[HSE06] Pt₃W [Pmmn, #59], neutral vacancy on the W sublattice (VW), supercell size: 32 atoms, chemical potential limit: W-rich (remark: doubtful: it includes the strain energy of another functional's geometry): E_form = 2.12 eV